Relaxed structures from a DFT study of an O vacancy near the interface of Al2O3 on As-terminated GaAs(001)

They can include metastable forms and reference structures, such as a clean host or a free molecule. Learned potentials proposed many of the starting structures, and made any amorphous part.

A periodic cell (Al112As112Ga96H8O155, charge -1, net moment 1 μB), relaxed in HSE06:
483
Lattice="11.3358 11.3358 0 -11.3358 11.3358 0 -0.0883 -0.3394 31.3893" pbc="T T T"
As -1.7 3.48 0.034
As -1.702 14.816 0.034
As 1.123 6.523 0.257
As -3.8 7.33 0.303
As -7.71 14.871 0.264
As 3.625 14.878 0.258
As 1.118 17.861 0.253
As -3.798 18.666 0.306
As -10.47 11.748 0.38
As 0.869 11.748 0.376
H 0.052 5.47 0.502
As -1.009 10.032 0.546
H 0.048 16.807 0.499
As -1.014 21.368 0.549
As -6.476 10.157 0.735
As 4.863 10.161 0.733
As -4.772 11.929 0.909
As 6.565 11.934 0.912
Ga -2.756 5.296 1.387
Ga -2.754 16.631 1.389
Ga -0.168 2.539 1.625
Ga -0.168 13.875 1.624
Ga 2.713 5.287 1.692
Ga -5.956 14.023 1.742
Ga 5.378 14.029 1.74
Ga 2.709 16.626 1.688
Ga 0.044 8.075 1.795
Ga 0.041 19.411 1.795
Ga -5.439 8.183 1.875
Ga 5.897 8.186 1.875
Ga -8.579 11.028 1.876
Ga 2.758 11.029 1.874
Ga -2.759 10.949 2.068
Ga 8.576 10.951 2.072
As 4.239 6.75 3.049
As -4.262 15.318 2.992
As 7.073 15.32 2.992
As 4.237 18.086 3.048
As -1.491 6.689 3.111
As -1.49 18.025 3.112
As 1.328 3.865 3.153
As 1.445 9.492 3.24
As 1.327 15.202 3.15
As 1.443 20.827 3.241
As -7.21 12.511 3.274
As -1.399 12.507 3.288
As 4.126 12.514 3.272
As 9.937 12.509 3.291
As -4.189 9.546 3.445
As 7.147 9.546 3.447
Ga -5.682 16.67 4.501
Ga 5.652 16.672 4.5
Ga -0.062 5.305 4.562
Ga 2.872 8.083 4.621
Ga 0.004 10.979 4.627
Ga -2.928 13.918 4.575
Ga 8.407 13.919 4.576
Ga -0.062 16.64 4.563
Ga 2.871 19.418 4.622
Ga 0.004 22.314 4.629
Ga -2.78 8.052 4.715
Ga -5.729 11.047 4.656
Ga 5.605 11.049 4.656
Ga -8.621 13.885 4.687
Ga 2.714 13.886 4.685
Ga -2.78 19.387 4.716
As -1.481 3.934 6.03
As -4.302 6.691 6.045
As 1.398 6.693 6.002
As -7.117 9.571 6.038
As 4.219 9.572 6.038
As -4.285 12.463 6.028
As 7.05 12.463 6.029
As -7.106 15.293 5.999
As -1.481 15.268 6.03
As 4.228 15.294 5.998
As -4.3 18.025 6.045
As 1.397 18.028 6.003
As -1.395 9.556 6.056
As -9.961 12.396 6.081
As 1.374 12.398 6.079
As -1.395 20.891 6.057
Ga 0.021 8.134 7.449
Ga -2.856 11 7.433
Ga 8.481 10.999 7.433
Ga -5.711 13.867 7.442
Ga 5.623 13.868 7.441
Ga -0.068 2.488 7.455
Ga -2.879 5.313 7.487
Ga 2.813 5.326 7.465
Ga -5.688 8.162 7.453
Ga 5.648 8.162 7.451
Ga -8.526 10.982 7.486
Ga 2.808 10.984 7.484
Ga -0.068 13.824 7.455
Ga -2.878 16.647 7.488
Ga 2.812 16.662 7.467
Ga 0.021 19.468 7.452
As 1.382 3.893 8.863
As -1.434 6.747 8.857
As 4.225 6.759 8.878
As 1.398 9.549 8.886
As -4.267 9.582 8.862
As 7.069 9.579 8.861
As -7.097 12.427 8.865
As -1.46 12.405 8.886
As 4.236 12.43 8.865
As 9.876 12.404 8.885
As -4.293 15.237 8.896
As 1.379 15.229 8.865
As 7.04 15.239 8.894
As -1.434 18.08 8.861
As 4.222 18.097 8.879
As 1.4 20.882 8.887
Ga -0.039 5.314 10.283
Ga -2.847 8.156 10.289
Ga 2.812 8.157 10.323
Ga -5.669 11.022 10.293
Ga -0.041 10.955 10.291
Ga 5.668 11.024 10.286
Ga -8.528 13.823 10.298
Ga -2.878 13.819 10.318
Ga 2.806 13.826 10.3
Ga 8.458 13.82 10.312
Ga -0.04 16.648 10.291
Ga -5.689 16.685 10.302
Ga 5.646 16.689 10.3
Ga -2.849 19.489 10.29
Ga 2.812 19.492 10.33
Ga -0.039 22.29 10.29
As -1.495 3.946 11.708
As -4.246 6.74 11.725
As 1.389 6.706 11.71
As -7.097 9.611 11.695
As -1.469 9.562 11.736
As 4.238 9.613 11.688
As -9.944 12.369 11.676
As 1.387 12.373 11.678
As -7.102 15.269 11.701
As -1.498 15.282 11.718
As 4.228 15.278 11.701
As 1.387 18.04 11.718
As -4.247 18.072 11.73
As -1.469 20.896 11.732
As -4.248 12.396 11.758
As 7.084 12.399 11.752
Ga -0.086 2.448 13.015
Ga -0.09 13.783 13.027
Ga -0.072 8.082 13.112
Ga -5.643 8.221 13.083
Ga 5.689 8.224 13.077
Ga 2.833 11.011 13.142
Ga -5.65 13.89 13.117
Ga 5.689 13.903 13.107
Ga -0.076 19.42 13.117
Ga -2.885 5.329 13.243
Ga 2.807 5.309 13.159
Ga -8.506 11.006 13.15
Ga -2.848 10.971 13.235
Ga 8.492 10.978 13.221
Ga 2.811 16.652 13.175
Ga -2.891 16.662 13.258
As 1.368 3.768 14.429
As 1.36 15.108 14.438
As 4.297 6.81 14.489
As 1.381 9.499 14.458
As 9.951 12.424 14.548
As -7.075 12.51 14.497
As 4.251 12.53 14.486
As 4.304 18.151 14.5
As 1.376 20.828 14.462
As -4.301 9.537 14.638
As 7.033 9.546 14.624
As -1.387 12.421 14.561
As -1.427 6.728 14.663
As -4.298 15.212 14.696
As 7.042 15.224 14.68
As -1.434 18.067 14.676
Ga -0.107 5.031 15.899
Ga 2.835 8.175 15.904
Ga 0.106 10.959 15.924
Ga -5.702 11.104 15.947
Ga 5.659 11.146 15.911
Ga -0.103 16.378 15.917
Ga 2.852 19.534 15.917
Ga 0.112 22.307 15.919
Ga -8.545 13.818 15.99
Ga 2.799 13.841 15.999
Ga -5.847 16.646 16.022
Ga 5.517 16.661 16.033
Ga -2.802 8.201 16.143
Ga -2.81 13.746 16.121
Ga 8.539 13.772 16.094
Ga -2.797 19.571 16.14
As 1.934 6.066 16.988
As 1.943 17.415 16.982
As 9.527 10.202 17.145
As -7.649 10.187 17.213
As -1.781 10.152 17.156
As 3.691 10.208 17.152
As 3.682 4.358 17.425
As -9.471 11.936 17.39
As 1.871 11.933 17.399
As 3.693 15.708 17.425
As -1.179 3.574 17.504
As -4.242 6.654 17.518
As -1.203 14.923 17.512
As -4.28 18.009 17.507
As -4.314 12.333 17.576
As 7.024 12.382 17.554
H 5.927 13.466 17.72
H -5.405 13.418 17.764
H 1.477 6.341 18.402
H 1.511 17.701 18.396
Al -2.584 5.207 18.598
Al -2.643 16.524 18.596
Al -1.279 9.825 19.422
Al 9.958 9.869 19.426
Al 4.237 10.27 19.503
Al -7.18 10.089 19.632
O -1.533 6.092 19.704
Al 6.384 7.383 19.718
Al -4.863 7.503 19.743
O -1.622 17.436 19.705
O -0.518 19.697 19.938
O -0.401 8.325 19.963
O 5.057 8.727 20.01
O 8.319 10.128 20.117
O -8.932 10.386 20.137
O -6.089 11.549 20.121
O 5.287 11.655 20.099
O -3.161 15.636 20.145
O -3.114 4.336 20.154
O -2.881 10.111 20.152
O 2.578 10.31 20.182
O 2.244 7.481 20.25
Al -4.109 11.38 20.277
Al 7.224 11.485 20.308
O -8.639 13.317 20.287
O 2.714 13.335 20.26
O 2.119 18.82 20.256
O -6.244 6.388 20.407
Al 1.207 9.075 20.408
O 0.076 10.649 20.422
Al -9.921 11.914 20.437
Al 1.479 11.91 20.414
O -5.877 14.537 20.421
O 5.472 14.642 20.43
Al 1.116 20.41 20.389
O 5.123 6.244 20.456
O -0.066 22.024 20.464
O 0.23 1.975 20.628
O 0.378 4.62 20.641
Al -7.431 7.754 20.589
O -3.105 12.883 20.561
O 8.23 12.945 20.575
Al -6.922 13.074 20.573
Al 4.431 13.185 20.57
O 0.249 13.291 20.611
O 0.349 15.967 20.644
Al 3.948 7.544 20.717
O 2.85 4.672 20.821
Al 1.563 5.9 20.805
O -3.484 7.656 20.842
O 7.72 7.736 20.795
Al -4.102 14.354 20.795
Al 7.24 14.434 20.813
O 2.838 16.018 20.825
Al 1.547 17.243 20.834
Al -1.425 4.744 20.936
Al -1.679 7.4 20.941
Al 1.525 14.606 20.948
Al -1.46 16.083 20.927
Al -1.775 18.755 20.918
Al 1.537 3.258 20.96
Al 4.598 4.669 21.127
Al 4.591 16.147 21.119
Al -1.375 1.654 21.301
Al -1.371 12.975 21.273
Al -3.445 9.199 21.834
Al 7.837 9.244 21.847
O -1.647 3.264 22.081
O -4.126 10.882 22.122
O 7.178 10.929 22.13
O -1.661 14.586 22.054
O -1.534 6.035 22.193
O -1.698 8.892 22.171
O 1.081 9.058 22.181
O -1.618 17.385 22.176
O -1.775 20.244 22.15
O 1.006 20.397 22.167
O -9.599 11.96 22.31
O 1.786 11.963 22.28
O 4.394 13.064 22.34
O -7.592 7.707 22.394
O 3.777 7.728 22.449
Al -0.393 10.122 22.386
O -6.957 13.007 22.352
Al -0.453 21.471 22.377
O 1.344 6.369 22.521
O -1.18 11.739 22.504
O 10.095 11.755 22.538
O 1.306 17.705 22.545
O -4.34 14.221 22.579
O 7.008 14.267 22.591
O -6.489 15.845 22.847
O 4.864 15.909 22.84
O 1.478 3.444 22.909
O 1.47 14.777 22.897
Al 2.086 7.914 23.022
O -7.245 10.217 23.021
O 4.143 10.256 22.967
Al -7.962 11.711 23.028
Al 3.417 11.746 23.018
Al 2.066 19.268 22.974
O -4.651 8.507 23.159
O 6.673 8.525 23.168
Al -6.404 8.777 23.211
Al 4.939 8.824 23.28
Al -2.774 3.067 23.423
Al -5.896 13.918 23.433
Al 5.436 13.997 23.418
Al -2.785 14.385 23.401
Al 1.335 1.804 23.589
Al 1.339 13.131 23.563
Al 1.315 5.059 23.709
Al -3.819 11.541 23.736
Al 1.305 16.39 23.714
Al 7.501 11.579 23.752
Al -1.783 5.928 23.906
Al -1.808 17.261 23.898
O -0.115 10.341 24.191
O -2.703 12.876 24.221
O -0.173 21.657 24.191
O 8.616 12.902 24.259
O -2.837 4.514 24.373
O -5.319 12.252 24.36
O 6 12.291 24.359
O -2.858 15.833 24.356
O -2.569 7.381 24.461
Al -1.287 11.745 24.516
Al 10.026 11.753 24.536
O -8.601 12.473 24.506
O 2.736 12.471 24.494
O -2.588 18.721 24.461
O -0.044 1.8 24.627
Al 4.605 5.04 24.577
O 2.769 5.599 24.589
O -2.666 10.416 24.566
O 8.631 10.429 24.573
O -0.035 13.136 24.61
Al 4.605 16.418 24.58
O 2.758 16.916 24.598
O 2.051 19.819 24.647
O -0.224 5.36 24.665
O 2.068 8.48 24.678
O -0.25 16.686 24.656
Al -4.599 7.669 24.8
Al 6.743 7.666 24.814
O -6.413 8.222 24.902
O 4.935 8.254 24.948
O -6.364 14.645 24.941
O 4.946 14.681 24.934
O -5.043 5.939 25.023
O -5.056 17.269 25.015
Al -2.212 8.884 25.324
Al -2.218 20.232 25.319
Al 0.787 9.522 25.394
Al 0.771 20.85 25.375
Al -3.831 4.903 25.833
Al -7.846 8.988 25.755
Al 3.489 9.01 25.809
Al -3.845 16.221 25.821
O -7.1 10.582 25.969
O 4.249 10.606 25.957
Al -5.734 11.684 25.987
Al 5.607 11.717 25.987
Al -8.491 11.867 26.182
Al 2.856 11.882 26.176
O -3.758 8.517 26.251
O 7.579 8.518 26.258
O -0.598 8.751 26.284
O -0.612 20.082 26.282
Al -0.019 1.978 26.401
Al 2.744 6.028 26.373
O 1.92 10.342 26.395
O -9.453 10.354 26.378
Al -0.016 13.316 26.382
Al 2.733 17.365 26.371
O 4.151 5.022 26.476
Al -0.504 5.114 26.491
O -1.027 11.856 26.51
O 10.291 11.86 26.52
Al -0.516 16.445 26.482
O 4.161 16.391 26.488
O -2.334 5.612 26.611
O -2.352 16.933 26.598
Al -6.597 14.709 26.713
Al 4.736 14.736 26.71
O 1.706 1.864 26.826
O -6.877 12.844 26.829
O 4.458 12.866 26.825
O 1.705 13.198 26.821
O -4.363 11.381 26.925
O 6.976 11.404 26.925
O 3.161 19.023 26.942
O -0.705 3.464 26.989
O 1.148 5.611 26.963
O 3.178 7.678 26.963
O -0.709 14.793 26.979
O -4.779 15.167 26.956
O 6.559 15.175 26.951
O 1.136 16.944 26.953
Al -3.611 8.402 27.974
Al 7.721 8.402 27.98
Al -0.21 8.688 28.097
Al -0.22 20.028 28.091
Al -0.998 11.654 28.275
Al 10.328 11.655 28.283
Al -2.496 5.65 28.386
O -7.56 14.483 28.415
O 3.771 14.496 28.41
Al -2.506 16.978 28.372
O -3.901 6.742 28.487
O -3.904 18.074 28.488
Al 1.731 2.354 28.565
O -1.918 8.603 28.608
Al -4.393 11.46 28.635
Al 6.939 11.476 28.635
Al 1.721 13.692 28.562
O -0.787 16.845 28.646
O -1.927 19.946 28.614
O -0.121 1.767 28.741
O -0.777 5.509 28.662
O 1.048 7.622 28.675
O 0.201 10.342 28.664
Al -6.883 12.727 28.729
Al 4.451 12.743 28.727
O -0.121 13.104 28.744
Al -4.526 14.904 28.725
Al 6.808 14.916 28.722
O 1.037 18.959 28.665
Al 2.956 19.052 28.733
O 0.191 21.678 28.669
Al 2.966 7.711 28.752
O -2.863 4.03 28.886
Al 1.059 5.74 28.889
O -2.86 15.356 28.881
Al 1.049 17.078 28.877
O -6.191 11.094 29.001
O 5.144 11.106 28.997
O -5.096 13.261 28.979
O 6.237 13.273 28.981
Al -0.769 3.538 29.058
O 1.083 3.895 29.14
O 2.92 5.901 29.067
O -2.528 11.349 29.105
O 8.797 11.352 29.113
O -8.666 12.226 29.068
O 2.67 12.233 29.064
Al -0.777 14.872 29.054
O 1.075 15.235 29.133
O 2.909 17.244 29.056
O -4.214 9.534 29.207
O 7.108 9.534 29.209
O -6.497 7.798 29.278
O 4.845 7.795 29.288
O -8.401 9.43 29.371
O 2.948 9.432 29.372
O -5.668 16.199 29.393
O 5.663 16.208 29.389
Al 1.759 10.752 29.547
Al 3.911 4.489 29.617
Al -9.588 10.751 29.55
Al 3.905 15.837 29.61
Al -5.228 6.582 29.726
Al 6.111 6.575 29.732
Al -6.593 9.547 29.733
Al 4.763 9.551 29.73
Al -2.53 9.727 29.942
Al 8.794 9.729 29.949
H -4.484 11.764 30.844
H 6.855 11.766 30.846

A periodic cell (Al112As112Ga96H8O155, charge -2), relaxed in HSE06:
483
Lattice="11.3358 11.3358 0 -11.3358 11.3358 0 -0.0883 -0.3394 31.3893" pbc="T T T"
As -1.7 3.482 0.045
As -1.7 14.818 0.039
As 1.126 6.529 0.264
As -3.802 7.332 0.304
As -7.711 14.874 0.265
As 3.624 14.884 0.263
As 1.123 17.869 0.253
As -3.795 18.664 0.31
As -10.466 11.748 0.376
As 0.867 11.747 0.38
H 0.054 5.475 0.504
As -1.014 10.031 0.548
H 0.053 16.814 0.494
As -1.013 21.371 0.551
As -6.478 10.157 0.734
As 4.864 10.16 0.742
As -4.774 11.93 0.909
As 6.565 11.935 0.916
Ga -2.755 5.299 1.39
Ga -2.754 16.631 1.391
Ga -0.164 2.537 1.627
Ga -0.167 13.876 1.626
Ga 2.714 5.29 1.694
Ga -5.957 14.024 1.742
Ga 5.377 14.031 1.74
Ga 2.709 16.631 1.691
Ga 0.043 8.079 1.799
Ga 0.041 19.415 1.794
Ga -5.439 8.186 1.875
Ga 5.901 8.185 1.877
Ga -8.58 11.03 1.874
Ga 2.757 11.031 1.876
Ga -2.76 10.952 2.069
Ga 8.577 10.953 2.073
As -4.263 15.32 2.993
As 7.072 15.324 2.993
As 4.237 18.09 3.05
As -1.491 6.693 3.114
As 4.24 6.753 3.05
As -1.489 18.028 3.112
As 1.329 3.867 3.154
As 1.445 9.495 3.243
As 1.327 15.205 3.152
As 1.444 20.829 3.241
As -7.21 12.514 3.273
As -1.399 12.51 3.289
As 4.126 12.517 3.273
As 9.938 12.51 3.292
As -4.189 9.549 3.446
As 7.149 9.549 3.448
Ga -5.681 16.674 4.501
Ga 5.653 16.675 4.501
Ga -0.061 5.308 4.562
Ga 2.873 8.086 4.622
Ga 0.005 10.983 4.629
Ga -2.928 13.922 4.575
Ga 8.408 13.923 4.574
Ga -0.062 16.645 4.563
Ga 2.871 19.423 4.622
Ga 0.005 22.317 4.629
Ga -2.78 8.056 4.716
Ga -5.73 11.052 4.655
Ga 5.607 11.053 4.654
Ga -8.62 13.888 4.686
Ga 2.715 13.891 4.686
Ga -2.776 19.39 4.715
As -1.481 3.938 6.028
As -4.302 6.695 6.044
As 1.399 6.696 6
As -7.117 9.576 6.037
As 4.221 9.576 6.037
As -4.285 12.467 6.026
As 7.051 12.468 6.025
As -7.105 15.297 5.997
As -1.481 15.275 6.029
As 4.229 15.299 5.998
As -4.299 18.031 6.043
As 1.398 18.033 6.002
As -1.394 9.561 6.056
As -9.961 12.4 6.079
As 1.375 12.403 6.079
As -1.393 20.894 6.057
Ga 0.024 8.138 7.448
Ga -2.855 11.006 7.432
Ga 8.481 11.005 7.43
Ga -5.71 13.873 7.441
Ga 5.626 13.874 7.44
Ga -0.068 2.492 7.453
Ga -2.878 5.317 7.486
Ga 2.815 5.33 7.463
Ga -5.688 8.168 7.452
Ga 5.652 8.169 7.45
Ga -8.526 10.988 7.485
Ga 2.812 10.99 7.484
Ga -0.067 13.831 7.453
Ga -2.878 16.654 7.487
Ga 2.813 16.668 7.466
Ga 0.022 19.473 7.452
As 1.382 3.898 8.858
As -1.431 6.751 8.853
As 4.229 6.764 8.872
As -4.267 9.588 8.858
As 1.402 9.554 8.882
As 7.069 9.591 8.86
As -7.097 12.434 8.861
As -1.459 12.413 8.881
As 4.239 12.435 8.863
As 9.877 12.408 8.88
As -4.294 15.244 8.892
As 1.38 15.236 8.862
As 7.042 15.244 8.892
As -1.434 18.087 8.859
As 4.222 18.103 8.875
As 1.4 20.889 8.885
Ga -0.038 5.318 10.281
Ga -2.845 8.162 10.283
Ga 2.82 8.162 10.319
Ga -5.668 11.03 10.288
Ga -0.037 10.964 10.285
Ga 5.672 11.036 10.292
Ga -8.529 13.829 10.296
Ga -2.877 13.828 10.313
Ga 2.809 13.834 10.297
Ga 8.46 13.824 10.31
Ga -5.69 16.691 10.301
Ga -0.04 16.655 10.289
Ga 5.646 16.697 10.297
Ga -2.847 19.501 10.287
Ga 2.812 19.499 10.329
Ga -0.038 22.298 10.289
As -1.493 3.948 11.702
As -4.245 6.748 11.715
As 1.398 6.708 11.7
As -7.096 9.62 11.687
As -1.465 9.572 11.722
As 4.241 9.62 11.685
As -9.946 12.377 11.673
As -4.248 12.406 11.748
As 1.391 12.38 11.671
As -7.105 15.275 11.698
As -1.496 15.286 11.713
As 4.227 15.288 11.695
As 1.384 18.049 11.712
As -4.245 18.081 11.721
As -1.469 20.908 11.731
As 7.086 12.415 11.76
Ga -0.086 2.454 13.019
Ga -0.085 13.788 13.024
Ga -0.06 8.095 13.091
Ga -5.637 8.235 13.076
Ga 5.693 8.23 13.074
Ga -8.507 11.014 13.146
Ga 2.835 11.02 13.14
Ga -5.651 13.895 13.113
Ga 5.69 13.929 13.116
Ga -0.075 19.431 13.116
Ga -2.884 5.334 13.233
Ga 2.804 5.31 13.164
Ga -2.846 10.981 13.222
Ga 8.497 10.991 13.229
Ga -2.89 16.672 13.25
Ga 2.808 16.661 13.17
As 1.363 3.77 14.44
As 1.362 15.115 14.433
As 4.3 6.814 14.48
As 1.382 9.508 14.45
As -7.075 12.512 14.491
As 4.255 12.539 14.478
As 4.293 18.172 14.479
As 1.377 20.839 14.456
As -1.407 6.73 14.621
As 7.041 9.549 14.62
As -4.289 9.551 14.619
As -1.383 12.422 14.55
As 9.954 12.439 14.561
As -4.296 15.225 14.679
As 7.033 15.264 14.689
As -1.43 18.071 14.668
Ga -0.12 5.045 15.9
Ga 2.838 8.181 15.893
Ga 0.098 10.958 15.927
Ga -5.701 11.105 15.941
Ga 5.667 11.155 15.9
Ga -0.097 16.387 15.919
Ga 2.857 19.55 15.916
Ga 0.121 22.311 15.927
Ga -8.542 13.812 15.995
Ga 2.81 13.855 15.996
Ga -5.846 16.651 16.017
Ga 5.511 16.733 16.048
Ga -2.8 8.164 16.094
Ga -2.811 13.752 16.097
Ga 8.526 13.799 16.091
Ga -2.789 19.57 16.14
As 1.93 6.077 16.978
As 1.945 17.43 16.975
As 3.704 10.205 17.138
As -1.774 10.097 17.161
As -7.624 10.169 17.227
As 9.54 10.194 17.15
As 3.679 4.367 17.418
As -9.448 11.919 17.398
As 1.882 11.93 17.388
As 3.696 15.725 17.421
As -1.265 3.667 17.514
As -4.298 6.802 17.534
As -4.306 12.35 17.537
As 7.03 12.387 17.539
As -1.206 14.922 17.496
As -4.275 18.007 17.498
H -5.38 13.451 17.719
H 5.93 13.467 17.707
H 1.486 6.367 18.392
H 1.524 17.734 18.387
Al -2.694 5.302 18.627
Al -2.656 16.506 18.595
Al -4.517 8.535 19.371
Al -1.139 9.849 19.412
Al 9.987 9.851 19.432
Al 4.282 10.248 19.488
O -1.575 6.13 19.702
Al 6.404 7.365 19.719
Al -7.088 10.081 19.667
O -1.637 17.42 19.7
O -0.495 19.677 19.943
O -0.329 8.318 19.99
O 5.09 8.709 20.009
O -3.137 4.341 20.148
O 8.347 10.127 20.122
O -8.888 10.357 20.144
O -6.152 11.615 20.115
O 5.32 11.627 20.095
O -3.187 15.623 20.135
O 2.655 10.293 20.202
Al -4.103 11.266 20.166
O 2.281 7.471 20.257
O -2.545 10.354 20.305
Al 7.24 11.473 20.322
O -8.667 13.333 20.284
O 2.713 13.293 20.267
O 2.144 18.798 20.265
O -6.393 6.239 20.407
Al 1.283 9.067 20.439
O 0.193 10.624 20.427
Al -9.9 11.893 20.433
Al 1.513 11.897 20.437
O -5.902 14.555 20.426
O 5.455 14.582 20.432
Al 1.163 20.38 20.393
O 5.141 6.233 20.459
O -3.166 12.865 20.534
O -0.035 22.003 20.458
O 0.225 1.96 20.625
O 0.359 4.637 20.634
Al -7.346 7.651 20.562
O 8.224 12.946 20.576
Al -6.954 13.102 20.583
Al 4.43 13.135 20.581
O 0.231 13.25 20.605
Al 3.978 7.537 20.73
O -3.417 7.941 20.677
O 0.323 15.958 20.651
O 2.84 4.675 20.823
Al 1.561 5.906 20.806
O 7.736 7.73 20.795
Al -4.129 14.329 20.785
Al 7.219 14.435 20.806
O 2.775 15.916 20.843
Al 1.562 17.214 20.835
Al 1.511 3.26 20.95
Al -1.455 4.763 20.912
Al -1.673 7.447 20.924
Al 1.483 14.575 20.949
Al -1.479 16.056 20.921
Al -1.759 18.737 20.916
Al 4.589 4.672 21.139
Al 4.534 16.084 21.116
Al -1.424 12.905 21.232
Al -1.38 1.657 21.297
Al 7.856 9.231 21.85
Al -3.329 9.277 21.908
O -1.684 14.543 22.021
O -1.654 3.271 22.07
O -4.129 10.874 22.134
O 7.186 10.91 22.133
O -1.588 6.05 22.171
O 1.145 9.06 22.209
O -1.624 17.362 22.172
O -1.757 20.229 22.152
O 1.025 20.385 22.171
O -1.619 8.852 22.259
O -9.589 11.937 22.306
O 1.79 11.942 22.302
O 4.399 13.014 22.35
O -7.567 7.722 22.398
Al -0.337 10.116 22.4
O -6.988 13.032 22.367
Al -0.432 21.46 22.363
O 1.343 6.368 22.525
O 3.804 7.703 22.465
O -1.145 11.727 22.518
O 10.103 11.744 22.523
O -4.358 14.218 22.581
O 6.999 14.262 22.588
O 1.328 17.693 22.551
O 1.469 3.436 22.901
O 1.442 14.752 22.914
O 4.812 15.815 22.854
O -6.499 15.864 22.858
Al 2.114 7.894 23.049
O 4.127 10.223 23.032
Al -7.95 11.698 23.03
Al 3.415 11.721 23.048
Al 2.1 19.262 22.965
O -4.593 8.482 23.141
O -7.184 10.229 23.065
O 6.689 8.51 23.176
Al -6.351 8.771 23.168
Al 4.957 8.804 23.299
Al -2.783 3.058 23.409
Al -5.903 13.909 23.44
Al 5.411 14.015 23.396
Al -2.791 14.368 23.379
Al 1.34 1.79 23.575
Al 1.327 13.11 23.575
Al 1.315 5.048 23.7
Al -3.835 11.539 23.738
Al 1.309 16.372 23.708
Al 7.495 11.565 23.756
Al -1.788 5.916 23.885
Al -1.804 17.242 23.893
O -0.091 10.344 24.211
O -2.709 12.864 24.213
O 8.617 12.89 24.241
O -0.174 21.645 24.183
O -2.829 4.498 24.374
O -5.334 12.246 24.371
O 5.997 12.256 24.369
O -2.848 15.811 24.352
O -2.57 7.355 24.48
Al -1.286 11.736 24.494
Al 10.027 11.742 24.512
O -8.608 12.459 24.507
O 2.728 12.458 24.517
O -2.578 18.703 24.463
O -0.043 1.789 24.61
Al 4.606 5.039 24.581
O 2.761 5.596 24.592
O -2.662 10.404 24.555
O 8.636 10.419 24.57
O -0.043 13.126 24.627
Al 4.602 16.381 24.584
O 2.76 16.893 24.608
O 2.085 19.845 24.646
O -0.229 5.35 24.65
O 2.08 8.461 24.706
O -0.247 16.672 24.655
Al -4.563 7.64 24.775
Al 6.765 7.648 24.82
O -6.358 8.208 24.875
O -6.37 14.643 24.944
O -5.041 5.912 25.013
O 4.954 8.232 24.967
O 4.974 14.651 24.955
O -5.044 17.254 25.021
Al -2.204 8.874 25.319
Al -2.201 20.224 25.308
Al 0.798 9.51 25.411
Al 0.787 20.862 25.372
Al -7.779 8.929 25.712
Al -3.828 4.882 25.829
Al 3.506 8.989 25.819
Al -3.837 16.197 25.815
O -7.14 10.553 25.991
O 4.248 10.587 25.987
Al -5.765 11.655 25.985
Al 5.608 11.697 25.993
O -3.748 8.505 26.247
Al -8.523 11.862 26.187
Al 2.852 11.866 26.195
O 7.598 8.508 26.258
O -0.596 8.738 26.288
O -0.6 20.074 26.272
Al -0.025 1.978 26.378
Al 2.738 6.02 26.375
O 1.915 10.331 26.426
O -9.543 10.422 26.419
Al -0.021 13.3 26.392
Al 2.736 17.338 26.377
O 4.147 5.017 26.478
Al -0.51 5.103 26.47
O -1.038 11.849 26.53
O 10.28 11.87 26.52
Al -0.515 16.427 26.471
O 4.163 16.365 26.496
O -2.333 5.595 26.616
O -2.346 16.912 26.599
Al -6.601 14.7 26.712
Al 4.748 14.714 26.72
O 1.696 1.891 26.824
O -6.893 12.828 26.826
O 4.46 12.848 26.841
O 1.699 13.183 26.84
O -4.39 11.35 26.921
O 6.974 11.389 26.938
O 3.179 19.004 26.926
O -0.706 3.458 26.987
O 1.136 5.609 26.961
O 3.184 7.664 26.976
O -0.703 14.782 26.997
O -4.779 15.155 26.954
O 6.568 15.166 26.966
O 1.133 16.931 26.956
Al -3.611 8.396 27.968
Al 7.733 8.396 27.978
Al -0.213 8.683 28.1
Al -0.212 20.031 28.076
Al -1.004 11.65 28.289
Al 10.324 11.658 28.278
Al -2.496 5.642 28.387
O -7.54 14.48 28.415
O 3.777 14.483 28.422
Al -2.503 16.966 28.372
O -3.901 6.735 28.489
O -3.896 18.07 28.491
Al 1.701 2.346 28.566
O -1.921 8.597 28.614
Al -4.402 11.451 28.629
Al 6.942 11.465 28.645
Al 1.718 13.68 28.576
O -1.916 19.94 28.611
O -0.783 5.503 28.686
O 1.045 7.616 28.679
O 0.194 10.333 28.68
Al -6.889 12.723 28.721
Al 4.453 12.731 28.736
Al -4.528 14.896 28.721
Al 6.812 14.907 28.733
O -0.787 16.837 28.664
O 1.044 18.956 28.65
Al 2.957 19.048 28.718
O 0.174 21.675 28.686
O -0.132 1.766 28.762
Al 2.963 7.701 28.76
O -0.124 13.095 28.771
O -2.859 4.021 28.897
Al 1.052 5.733 28.885
O -2.863 15.347 28.886
Al 1.047 17.073 28.872
O -6.198 11.092 29.011
O 5.147 11.096 29.015
O -5.094 13.249 28.973
O 6.239 13.264 28.994
O 2.91 17.239 29.046
Al -0.778 3.54 29.065
O 1.079 3.893 29.145
O 2.914 5.892 29.07
O -2.54 11.341 29.11
O 8.798 11.351 29.119
O -8.676 12.228 29.063
O 2.672 12.224 29.081
Al -0.773 14.868 29.058
O 1.079 15.23 29.142
O -4.222 9.521 29.205
O 7.12 9.524 29.213
O -6.5 7.792 29.275
O 4.844 7.786 29.3
O -8.404 9.424 29.364
O 2.945 9.421 29.384
O -5.663 16.196 29.396
O 5.665 16.202 29.396
Al -9.591 10.746 29.535
Al 3.915 4.485 29.613
Al 1.756 10.743 29.552
Al 3.905 15.833 29.608
Al -5.228 6.579 29.724
Al 6.117 6.57 29.733
Al -6.596 9.541 29.73
Al 4.758 9.541 29.74
Al -2.54 9.717 29.944
Al 8.809 9.725 29.942
H -4.487 11.768 30.845
H 6.856 11.765 30.852
